Simulation summary

[r²SCAN] 3C-gallium(III) phosphide, point defect C_{Ga}, net charge -1, off-centre C in the optimised geometry: off-center displacement of C = 0.84 Å
[r²SCAN] ZB gallium(III) arsenide, point defect C_{As}, charge state -1: off-center displacement of C = 0.00 Å
[r²SCAN] zincblende indium(III) arsenide in F-43m, point defect C_{In}, charge state +1: off-center displacement of C = 0.01 Å
[r²SCAN] cubic aluminum arsenide, point defect C_{Al}, charge state q = 0, spin S = 1/2: off-center displacement of C = 0.01 Å
[r²SCAN] bixbyite indium(III) oxide in Ia-3, point defect C_{O}, q = +4, C displaced from the lattice site on relaxation, similar to a vacancy–interstitial complex: off-center displacement of C = 2.17 Å
[r²SCAN] wurtzite AlN in P63mc, C on N's site, neutral, 1 unpaired electron: off-center displacement of C = 0.07 Å
[r²SCAN] magnesia in Fm-3m, point defect C_{O}, charge q = 0, 2S = 2: off-center displacement of C = 0.00 Å
[r²SCAN] zincblende indium(III) phosphide, point defect C_{P}, charge state -1: off-center displacement of C = 0.00 Å